First-principles data

Formula, Space group, Case, Method, Computed band gap [eV], measured
V8N, #136, "(100) face, d_slab = 8.6 Å", HISS, 0.0, -
mercury selenide, #31, "(110) face, d_slab = 7.8 Å", hybrid DFT (HSE06), 1.5, bulk HgSe (F-43m): band gap 0.0 eV (zero-gap material)
Mg3Y3PtPd2, P-62m, "(10-10) surface, 19.0 Å film", r2SCAN+SOC, 0.0, -
Ca2MgPAs, #36, "(100) face, d_slab = 8.4 Å", hybrid DFT (HSE06), 1.2, -